DFT results

clean Cu(111) surface versus an a-SiO2 surface with 4.1 OH groups per nm², initial uptake of HfCl4 after the inhibitor 3-hexyne (100 Pa; a full layer wherever it stays), at 10 Pa precursor; transition-state theory on r2SCAN+rVV10 (no better than guessing on published processes) (remark: this method missed its lab check on sticking probabilities; first steps on ideal surfaces, not a film's selectivity; one patch of a glass that a learned potential made; the limits are for a further step that takes 1 s or no time; the slab has a lower form; this approach missed its lab check on selectivity; uptake on Cu(111) is rough); lower limit of log10 of the uptake rate on Cu(111) over that on SiO2 (250 °C) -10.5; lower limit of log10 of the uptake rate on Cu(111) over that on SiO2 (350 °C) -11.3; upper limit of log10 of the uptake rate on Cu(111) over that on SiO2 (250 °C) -0.1; upper limit of log10 of the uptake rate on Cu(111) over that on SiO2 (350 °C) -0.3